{"compound": "Cu5Ga5O10N2", "space_group": "P2/m", "system": "(411) slab", "method": "r2SCAN+U+rVV10", "surface energy [J/m²]": 1.6}
{"compound": "ZrTl2 intermetallic", "space_group": "P4/mmm", "system": "(100) slab", "method": "r2SCAN", "surface energy [J/m²]": 0.8}
{"compound": "zinc manganese vanadium oxide (Zn7MnV16O48)", "space_group": "C2/m", "system": "(010) slab", "method": "r2SCAN", "surface energy [J/m²]": 0.9}
{"compound": "HfW7 intermetallic", "space_group": "C2/m", "system": "(011) slab", "method": "r2SCAN", "surface energy [J/m²]": 3.2}
{"compound": "Mg8Rh5 intermetallic", "space_group": "Fd-3m", "system": "(310) slab", "method": "r2SCAN", "surface energy [J/m²]": 1.3}
{"compound": "Ti2FeCo3GaGe", "space_group": "Cmme", "system": "(010) slab", "method": "r2SCAN", "surface energy [J/m²]": 2.1}
{"compound": "calcium bismuth tantalum oxide (Ca2BiTaO6)", "space_group": "R3", "system": "(0001) slab", "method": "r2SCAN", "remark": "may be polar", "surface energy [J/m²]": 1.0}
{"compound": "Ag2CuPSe4", "space_group": "I-4", "system": "(100) slab", "method": "r2SCAN+rVV10", "surface energy [J/m²]": 0.5}